LAK predicts that the (11-20) facet of rhombohedral ordered Mg0.2Cd0.6Zn0.2Te (R3m, #160) (9.0-Å-thick slab) has an E_vac − E_CBM of 3.35 eV.

GGA-PBEsol gives the (110) facet of monoclinic calcium metavanadate (CaV2O6) (C2/m, #12) (13.7-Å-thick slab) an E_vac − E_CBM of 4.81 eV.

HSE06@PBE predicts that a 2D sheet of rhombohedral BiSbS3 (R3m, #160) (2-layer stack) (remark: doubtful) has an E_vac − E_CBM of 5.01 eV.

PBE+D3(BJ) predicts that a 2D sheet of rhombohedral Zn2PI (R3m, #160) (layer number N = 1) (remark: doubtful) has an E_vac − E_CBM of 3.26 eV.